Computed values

| Formula | Case | Functional | Remark | Isotropic ⁹¹Zr hyperfine coupling a [MHz] |
|---|---|---|---|---|
| baddeleyite (zirconia) | interstitial nitrogen atom, charge +2, spin 1/2, about C1 symmetry, nucleus: Zr with 7 O at 2.02 to 2.26 Å and 1 N at 2.61 Å, 2.61 Å from the atom with the most spin | PBEsol on HSE06 geometries | the isotropic part is numerically unsure by about 3 MHz; the isotropic part lacks core polarization | -12.0 |